* amorphous InGaZnO4, 24 Ga atoms, defect-free, quenched sample 7: r2SCAN with semicore states (remark: such values missed their lab check; a learned potential made the glass) average magnitude of the ⁷¹Ga quadrupole coupling constant C_Q over all Ga atoms 15.7 MHz, mean gallium-71 quadrupolar coupling magnitude C_Q for the 15 atoms with 4 oxygen nearest neighbours 14.9 MHz, mean gallium-71 quadrupolar coupling magnitude C_Q for the 8 atoms with 5 oxygen nearest neighbours 17.4 MHz
* amorphous In-Ga-Zn-O (In:Ga:Zn = 3:1:1), 14 Ga atoms, defect-free, melt-quenched sample 1: r2SCAN with semicore states (remark: such values missed their lab check; a learned potential made the glass) average magnitude of the ⁷¹Ga quadrupole coupling constant C_Q over all Ga atoms 18.3 MHz, mean gallium-71 quadrupolar coupling magnitude C_Q for the 6 atoms with 4 oxygen nearest neighbours 17.5 MHz, mean gallium-71 quadrupolar coupling magnitude C_Q for the 7 atoms with 5 oxygen nearest neighbours 17.8 MHz
* amorphous In-Ga-Zn oxide (In:Ga:Zn = 2:2:1), 28 Ga atoms, defect-free, quenched sample 2: r2SCAN with semicore states (remark: such values missed their lab check; a learned potential made the glass) average magnitude of the ⁷¹Ga quadrupole coupling constant C_Q over all Ga atoms 17.2 MHz, mean gallium-71 quadrupolar coupling magnitude C_Q for the 21 atoms with 4 oxygen nearest neighbours 18.2 MHz, mean gallium-71 quadrupolar coupling magnitude C_Q for the 7 atoms with 5 oxygen nearest neighbours 14.3 MHz
* amorphous In-Ga-Zn oxide (In:Ga:Zn = 2:1:1), 18 Ga atoms, defect-free, quenched sample 3: r2SCAN with semicore states (remark: such values missed their lab check; a learned potential made the glass) average magnitude of the ⁷¹Ga quadrupole coupling constant C_Q over all Ga atoms 16.6 MHz, mean gallium-71 quadrupolar coupling magnitude C_Q for the 12 atoms with 4 oxygen nearest neighbours 17.4 MHz, mean gallium-71 quadrupolar coupling magnitude C_Q for the 5 atoms with 5 oxygen nearest neighbours 16.0 MHz